DFT results

According to HSE03, WMo3S6Se2 (P3m1) has a theoretical band gap of 0.81 eV.
At the HSE06@PBE level, Hf3ZrO8 (P-4m2) shows a theoretical band gap of 6.44 eV.
According to WC, ZrN (No. 194) ((11-20) plane strained biaxially by -1%) has a theoretical band gap of 0.00 eV. In the lab, unstrained ZrN (phase not stated) shows a band gap of 0 eV (metallic, no gap).
According to GW (G0W0 from PBE), ordered Sn0.5Si0.5O2 (No. 65) (uniaxially strained by +1% along [001]) has a theoretical band gap of 3.62 eV.
According to DFT (LDA), InBN2 (No. 38) has a theoretical band gap of 0.49 eV.
At the PBE+rVV10L level, Nb2O5 (No. 11) shows a theoretical band gap of 2.71 eV. In experiments on Nb2O5 (U3O8 type), the band gap is 3.3 eV.
According to DFT (PBE), CdLa4OS6 (No. 186) has a theoretical band gap of 2.33 eV.
According to SCAN, Nb5Ge3 (No. 140) has a theoretical band gap of 0.00 eV. When it is measured, the band gap is 0 eV (a metal, no gap).
According to HSE06@PBE, a sheet of In2GaSe3 has a theoretical band gap of 2.41 eV.
According to HSE06@PBE, SnCdMgO3 (No. 156) has a theoretical band gap of 0.66 eV.
According to LAK, Al4In4ScY3N12 (No. 156) has a theoretical band gap of 2.24 eV.
According to WC, a freestanding sheet of ordered Mo0.5W0.5Te2 has a theoretical band gap of 1.19 eV.